Computed values

r²SCAN gives a Ga atom (bonded to 4 O; 3.92 Å from the defect) at an O vacancy holding one H (charge +1; as H on metal; the missing O was bonded to 2 In and 1 Zn; nearest metals Zn at 1.8 Å, In at 2.1 Å, In at 2.1 Å, Ga at 3.3 Å and Zn at 3.5 Å) in InGaZnO4 (amorphous, quench rate = 3 K/ps) (remark: not checked against measurements; a learned potential made the glass; without the cell's charged background, about 0.2 eV higher per unit of positive charge; with the core hole its sign may differ) an initial-state Ga 1s binding-energy shift (relative to its element's mean in the defect-free film) of 0.09 eV and an initial-state Ga 1s binding-energy shift (relative to the same atom without the defect) of 0.09 eV. r2SCAN+rVV10 gives the reaction H(g) → H(surface) on H-covered Al(100) at a coverage of 9.4 H atoms/nm², starting from the clean surface (1.27 nm² slab cell) (remark: this method missed its lab check) a mean reaction energy (from zero up to this coverage) of -2.39 eV. r2SCAN-D4/SMD//B3LYP-D4 with no outer waters and a literature proton hydration energy predicts that the acid–base equilibrium [Sn(C3H4N2)(H2O)3]²⁺ ⇌ H⁺ + [Sn(C3H4N2)(OH)(H2O)2]⁺ in aqueous medium (ligand, in any protonation state: pyrazole) (remark: the same calculation in ωB97M-V/SMD missed its lab check; the method's mean absolute error on like measurements is 4.0 log units) has a pKa at 25 °C of -1.2. rev-vdW-DF2 gives adsorbed O2 on Sc–Si-terminated ScSi(010) (lattice constants ordered c < a < b) (remark: this method missed its lab check on binding energies; the program warned about an electronic state) a harmonic free energy of adsorption at 10 Pa (200 °C) of -2.83 eV, a harmonic free energy of adsorption at 10 Pa (300 °C) of -2.59 eV and a harmonic free energy of adsorption at 10 Pa (400 °C) of -2.35 eV. rev-vdW-DF2 gives the band of the Si-H stretch of SiH bonded to two Cl and Ge (one mode per cell) at the reacting site after the step SiH2Cl2(g) → SiHCl2* + H* (at two bonded surface atoms (bare Ge and bare Ge)) on Si(110) with adsorbed H covering the rest of the surface (1.3 nm² per periodic cell) (remark: the product may have lower forms) a harmonic wavenumber of 2170 cm-1. optB88-vdW//r2SCAN+rVV10 gives the reaction Ru(EtCp)(dmpd) → Ru(dmpd)* + EtCp* (Ru(EtCp)(dmpd) = (2,4-dimethylpentadienyl)(ethylcyclopentadienyl)ruthenium) on clean tungsten (110) surface (in-plane cell area 1.13 nm²) (remark: r2SCAN+rVV10 missed its lab check on barriers; a higher saddle may lie on the way; crowded by its periodic images; the adsorbed molecule has a nearly broken bond; the saddle may be that of another motion) an activation barrier (from the adsorbed state) of 0.91 eV. ωB97M-V//ωB97X-D3(BJ) gives gaseous WO2Me2 (name: dimethyldioxotungsten) a O 2p share of the orbital emptied by vertical ionization of 98 % and a root-mean-square radius of the orbital emptied by vertical ionization of 1.6 Å. PBEsol ΔSCF on r2SCAN+rVV10 geometries predicts that a C atom (bonded to 2 H and C, and to Ni of the surface; one of 2 alike) of intact adsorbed C2H4 on bare NiAl(110) (coverage 1.08 per nm²) (remark: not checked against measurements) has a core-level C 1s binding-energy shift (relative to C bonded to 2 H and C in gaseous C2H4, after adding the adsorbate-free surface's work function) of -2.06 eV. ωB97M-V//ωB97X-D3(BJ) predicts that the gas-phase dissociative electron attachment e⁻ + Ru(NMe2) → Ru + NMe2⁻ (remark: not checked against measurements; an atom's spin-orbit lowering may be too small) has a thermochemical threshold energy at 0 K of 1.86 eV. ωB97M-V/C-PCM//B3LYP-D4 gives hydrolytic Si–N scission by liquid H2O in a Si(NH2)3-N(SiH3)2 cluster representing silicon nitride (3 additional explicit water molecules, pure water, associative mechanism) (remark: this method missed its lab check; in ωB97M-V/SMD it lies below a neighboring minimum, so is no barrier from that side) a Gibbs energy of the second transition state relative to the separated reactants (H transfer, 25 °C) of 60.5 kJ/mol. B2GP-PLYP-D3(BJ)//ωB97X-D3(BJ) predicts that Br atom loss from gaseous SiF2ClBr to form SiF2Cl (remark: not checked against measurements) has a bond dissociation energy at 0 K of 4.08 eV. HSE06-D3(BJ) on r2SCAN+rVV10 geometries gives a bilayer of H-MoSTe (Te-Mo-S from the bottom) on WSe2 in AbA AbA stacking (registry given bottom first, anions in caps, strained to a shared lattice constant a) (remark: not checked against measurements) an electrostatic potential step (vacuum above minus below) of -1556.4 mV. PBE0-D3(BJ) gives the gas-phase reaction Ti(N(CH3)2)2Cl2 → Ti(CH3NCH2)Cl2 + HN(CH3)2 a magnitude of the transition state's imaginary frequency of 1514 cm-1, a C-H distance in the transition state (breaking bond) of 1.49 Å, a Ti-N distance in the transition state (breaking bond) of 2.024 Å and a N-H distance in the transition state (forming bond) of 1.305 Å. PBE0-D3(BJ)//ωB97X-D3(BJ) gives the electron-induced heterolysis GeCl3(NCO) → GeCl3⁺ + NCO⁻ in the gas phase (remark: not checked against measurements) a thermochemical threshold energy at 0 K of 8.92 eV. RPBE//r2SCAN+rVV10 predicts that the reaction Co* + 2 H(Me2amd)(g) → Co(Me2amd)2(g) + H2(g) (Me2amd = N,N'-dimethylacetamidinate) at the added Co atom (originally bonded to 3 Co) on (0001) surface of cobalt with one adatom (1.31 nm² slab cell) (remark: not checked against measurements; another spin state is close in energy) has an overall reaction energy per atom removed of 0.75 eV. HSE06 predicts that a lanthanum atom occupying a germanium lattice site in ordered GeSe0.75S0.25 (P-1, #2) (ordered alloy, Wyckoff position 2i with 1 S and 2 Se neighbors at an average distance of 2.53 Å) (remark: a further charge may be stable; this method missed its lab check) has a highest stable charge of 1 e and a lowest stable charge of 0.00 e. PBEsol on rescaled r2SCAN geometries gives B at a vacancy trap on the Al sublattice of intermetallic TiAl3 (I4/mmm, #139) (the lowest of the inequivalent Al sites, B next to 4 Ti and 8 Al, including the vacancy's formation, B taken from α-rhombohedral B, removed Al referred to the pure element) (remark: not checked against measurements) a solution energy (without zero-point energy) of 1.65 eV. r2SCAN+rVV10 predicts that Sn5/Mo(110) (lowest-energy isomer identified, without surface reaction) (remark: this method missed its lab check) has a binding energy per atom against isolated adatoms (positive if bound) of 0.09 eV, an energy to detach one atom as an isolated adatom of -0.04 eV, a binding energy per atom against free atoms (positive if bound) of 4.74 eV and an energy to split into adsorbed clusters of 3 and 2 atoms of -0.08 eV. HSE06 (partly with r2SCAN force constants) + T-matrix and Boltzmann transport predicts that interstitial lithium in c-In2O3 (q = +1, defect density 1×10²⁰ cm⁻³, RTA at 300 K, without phonon-carrier scattering) (remark: the same calculation in r2SCAN missed its lab check on dopants that give free carriers; the defect's scattering is probably a little low) has a phonon frequency (below which 50% of the heat is carried) of 1.5 THz and a phonon mean free path (below which 50% of the heat is carried) of 130 nm. ωB97M-V/C-PCM//B3LYP-D4 predicts that the oxidative attack of H2O2 together with NH3 on the Si–Si bond of the silicon model cluster SiH2(SiH3)-SiH3 in water (3 further explicit waters, etchant at 1 mol/L, its parts already together, an alternative to the lowest path found, one-step oxidation) (remark: this method missed its lab check) has a Gibbs energy barrier at 25 °C (largest rise from the reactants or any minimum reached first) of 92.1 kJ/mol. optB88-vdW//r2SCAN+rVV10 gives an inhibitor layer of HCOOH (bound by HCOOH + OH* → CHO2* + H2O) on amorphous Al2O3 with 7.2 OH per 100 Å² of surface (in-plane cell area 1.11 nm²) (remark: r2SCAN+rVV10 missed its lab check on layers' densities and losses; one patch of a glass that a learned potential made; sensitive to the site; the slab has a lower form) a saturation coverage (until sites run out or further molecules gain over 0.8 eV less than the first) of 4.5 molecules per nm². RPBE//r2SCAN+rVV10 predicts that AlN(10-10), with one F on each top Al and one H on each top N, after replacing 1.1 N per nm² by 3 F each (0.93 nm² slab cell) (remark: a rebuilt layer, which a real surface needn't reach) has a shift of the vacuum level from the unmodified surface (against the potential deep in the slab) of 0.36 eV. ωB97X-D3(BJ) gives the transition state of the gas-phase protolysis MoCl5 + N2H4 → Mo(NH2NH)Cl4 + HCl (doublet path) a H-Cl distance (forming bond) of 1.53 Å and a H-Cl Mayer bond order (forming bond) of 0.55. PBEsol on r2SCAN geometries gives glide on (110) with slip vector 1/2[1-10] in BP (F-43m, #216) (remark: not checked against measurements) a unstable stacking fault energy (relaxed only along the normal) of 4681 mJ/m².